DFT results

amorphous phase of In-Ga-Zn-O with 1:4:1 cation stoichiometry, O atom (bonded to 3 Ga; 3.63 Å from the defect) at an O vacancy (charge 0; the missing O was bonded to 1 In, 1 Ga and 2 Zn; nearest metals Zn at 1.7 Å, In at 1.7 Å, Zn at 1.8 Å, Ga at 2.4 Å and Ga at 3.6 Å) by HSE06 on r2SCAN geometries (remark: such values missed their lab check; a learned potential made the glass) → ¹⁷O QCC (C_Q) 6.29 MHz
non-crystalline SiO2 bearing 4.1 surface OH groups per nm², reaction (O)2SiH(NMe2)* + H2O → (O)2SiH(OH)* + HNMe2 (co-reactant's ligand exchange; following O-H* + SiH(NMe2)3 → O-SiH(NMe2)2* + HNMe2 and then O-H* + O-SiH(NMe2)2* → (O)2SiH(NMe2)* + HNMe2; the grafted Si is bonded to two O of the surface), slab area 1.45 nm² per cell by rev-vdW-DF2//r2SCAN+rVV10 (remark: r2SCAN+rVV10 missed its lab check on barriers; one patch of a glass that a learned potential made) → ΔE‡ relative to the adsorbed reactants 0.64 eV, ΔETS (vs. separated reactants) 0.11 eV, activation barrier for the reverse reaction, starting from the adsorbed products 1.14 eV, overall activation energy (maximum energy increase from any state to any later state, including desorption) 0.74 eV
CF3C(O)CHC(CF)O* → CF2C(O)CHC(CF)O* + F* on Al/Cu-terminated θ-CuAl2(101) by rev-vdW-DF2 (remark: this method missed its lab check) → forward barrier Ea,fwd, referenced to the adsorbed reactant 0.61 eV
CO on fluorinated rutile GeO2(110) (5.6 terminal F and 5.6 bridging F per nm²), molecular adsorption, coverage 0.93 nm⁻² by r2SCAN+rVV10 (remark: not checked against measurements; depends on the slab's thickness) → adsorbate binding energy Eb (more negative = stronger binding) -0.17 eV
reaction Rh(EtCp)(cod)* → Rh(cyclo[C(CHCH3)CHCHCHCH])(cod)* + H* on Rh(211) precovered with 11.2 H per nm², 1.78 nm² cell, cod: 1,5-cyclooctadiene by RPBE//rev-vdW-DF2 (remark: an adsorbate's ring lies on the surface, and has nearly left its metal; the reactant is unbound in this method, so this means little) → forward barrier Ea,fwd, referenced to the adsorbed reactant 0.80 eV
AlH2I(ads) → AlHI(ads) + H(ads) on Al-terminated NiAl(100) by harmonic transition-state theory on rev-vdW-DF2 (remark: this method missed its lab check on barriers) → decadic logarithm of the forward rate coefficient in s⁻¹ at 200 °C 9.4, decadic logarithm of the forward rate coefficient in s⁻¹ at 300 °C 10.2, decadic logarithm of the forward rate coefficient in s⁻¹ at 400 °C 10.7, 300 °C reverse rate constant per site at unit coverages, log10(k/s⁻¹) 8.9, log10 of the reaction probability per incident gas molecule at 300 °C 0.0
HfZrO4 (space group Pc), Ta on Hf's site next to interstitial H, net spin 0 μB at charge 0 and 1 μB at charge -1, in a metastable form at charge -1 by DD-r2SCAN → mass-weighted displacement ΔQ between charge states 0 and -1 1.51 amu^½ Å, largest atom displacement on changing charge state, 0/-1 0.11 Å
initially bare amorphous HfO2, then modified (added HCl: 7.5 per nm²), recoil ejection of HfCl4 from the surface, kick along the outward normal to the group HfCl4 as a whole with ligands that it shared with its neighbours, which has 2 Hf-Cl and 2 Cl-Hf bonds to the surface and whose Hf lies 2.09 Å below the highest atom, 1.19 nm² cell at 0 K, one trajectory after a recoil of 4.046 eV by r2SCAN molecular dynamics (remark: may be off, as the trajectory didn't conserve energy well; a learned potential made the glass) → largest substrate-atom displacement u_max at the instant the emitted HfCl4 gets clear 3.27 Å
the reaction W(CH3)6* → W(CH3)5* + CH3* on Si-terminated tetragonal WSi2(112) precovered with 14.5 Si per nm², 1.24 nm² cell by optB88-vdW//rev-vdW-DF2 (remark: the same calculation in rev-vdW-DF2 missed its lab check on clean surfaces' barriers; the search may have missed a lower arrangement of the layer; it binds differently on the clean surface) → ΔΔE_TS (covered − clean, each vs. gas phase) 0.48 eV
Ge (space group Fd-3m), ordered alloy with O on 1 of 16 Ge sites, neutral Ge15O cell of symmetry Imm2, in shear on (111) along [11-2], other stresses relaxed by HSE06 on r2SCAN geometries (remark: the cell distorts with no load, and only one orientation of that was followed; on a coarse k-mesh that may miss the band edges) → Eg at the highest stress reached in r2SCAN (highest filled to lowest empty state, 0 if the impurity supplies carriers) 0.00 eV
MoSi2 (space group P6222, No. 180), C40 phase, under uniaxial tensile stress along [2-1-10] by r²SCAN (remark: treated as a metal, though r2SCAN gives it a small gap) → E_strain at tensile strain ε = 15% 243.9 meV per atom, E_strain at tensile strain ε = 17.5% 306.9 meV per atom, E_strain at tensile strain ε = 20% 369.6 meV per atom, E_strain at tensile strain ε = 22.5% 429.9 meV per atom
the aqueous oxidation of the Si-P bond of SiH2(OH)-PH2 (a cluster model of phosphorus-doped silicon) by peracetic acid with HF, 3 further explicit waters, etchant at 1 mol/L, its parts already together, multistep oxidation by PBE0-D3(BJ)/SMD//B3LYP-D4 (remark: this method missed its lab check; in ωB97M-V/SMD it lies below a neighboring minimum, so is no barrier from that side) → Gibbs free energy of the first transition state (Si-O bond formation and H transfer) relative to the separated reactants at 25 °C 51.0 kJ mol⁻¹